First-principles data

BiSc3Se2Te4 [Pm, monoclinic]; GGA-PBE; average distance between Sc and its 6 nearest neighbours: 2.918 Å
disodium peroxide [P-62m, hexagonal], neutral Na vacancy (site 2 of 2), 36-atom cell; r²SCAN; M_tot per cell: 1 μB; largest atomic spin magnetic moment: 0.126 μB
Sn2ZnO3 [P21/m], sheet, 1 layer; PBE+D3(BJ); average nearest-neighbour interatomic distance: 2.102 Å; geometric thickness (center to center of the outermost atoms): 3.005 Å; a: 3.769 Å; b-axis lattice constant: 11.59 Å
RbK5Cl6 [C2/m], (010) surface, 6.7 Å film; HSE06@PBE; ionization potential: 6.71 eV
BaPbSO6 [F-43m, cubic]; GGA-PBEsol; V/N: 15.5 Å³/atom
InGaAlP3(11-20) surface [P3m1, trigonal], 8.0 Å film; GGA-PBE; ionization potential: 5.47 eV
Sn2PbGeSi8 [Cm, monoclinic]; GGA-PBEsol; V/N: 23.7 Å³/atom
Y2ScGaN4(11-20) surface [R3m, rhombohedral], 8.2 Å film; GGA-PBEsol; CBM depth below vacuum: 2.54 eV
C [Fd-3m], (111) surface, 6.2 Å film, hydrogen-capped; PBE0@PBE; CBM depth below vacuum: 0.45 eV
zirconium trialuminide [C2/m, monoclinic], Ti incorporated on the Zr sublattice, 1 in 8; GGA-PBEsol; N(E) within ~0.4 eV of E_F: 0.284 states/eV per atom
CoTi(110) surface [Pm-3m, cubic], 12.5 Å film; GGA-PBE (remark: doubtful: it includes the strain energy of another functional's geometry); surface energy per unit area: 1.77 J/m2
Pb7S2Te5 [C2/m, monoclinic], neutral Li in an interstitial position, 42-atom cell; GGA-PBEsol; max. displacement of host atoms: 0.263 Å
RhCo(11-20) surface [P-6m2, hexagonal], 5.3 Å film; RPBE; work function: 4.34 eV
PbSb2Te4 [R-3m, rhombohedral], 2D slab, 1 layer; DFT-LDA; theoretical E_gap: 0.72 eV
RuIrSi2(110) surface [P4/mmm, tetragonal], 6.3 Å film; GGA-PBEsol; theoretical E_gap: 0.00 eV
NbPt2Si3 [Pmc2_1, orthorhombic], neutral Nb interstitial, 24-atom cell, from the pure elements; DFT-LDA (remark: doubtful); defect formation enthalpy ΔH_f: 2.70 eV
Sn3GeSe8 [P2/m, monoclinic]; MACE-MPA-0+D3(BJ) (machine-learned potential); bulk modulus: 26 GPa
PdPtCd4Zn2 [Pmm2, orthorhombic], neutral Cd vacancy (site 1 of 4), 32-atom cell, from the pure elements; r2SCAN+rVV10 (remark: doubtful: it includes the strain energy of another functional's geometry); defect formation enthalpy ΔH_f: 1.12 eV
Ca3NP [Pm-3m, cubic]; r2SCAN+rVV10; bulk modulus: 67 GPa
niggliite (PtSn), (10-10)-oriented surface, 10.7 Å film; optB88-vdW (remark: doubtful: it includes the strain energy of another functional's geometry); surface energy per unit area: 1.10 J/m2
Al3InP2As2 [Pm, monoclinic]; GGA-PBE; heat of formation: -0.47 eV/atom
NaBH4 [P42/nmc], neutral H vacancy, 24-atom cell; PBE0@PBE (remark: doubtful); theoretical widest band gap in the vicinity of the Fermi level: 3.264 eV
Ge2Si3O10 [C2, monoclinic], neutral Si vacancy (site 1 of 2), 30-atom cell; PBE0@PBE; theoretical widest band gap in the vicinity of the Fermi level: 5.865 eV; theoretical electronic gap between occupied and empty levels: 5.865 eV
Sc3InN4 [R-3m], (11-20) surface, 6.5 Å film; optB88-vdW (remark: doubtful: it includes the strain energy of another functional's geometry); surface energy per unit area: 2.42 J/m2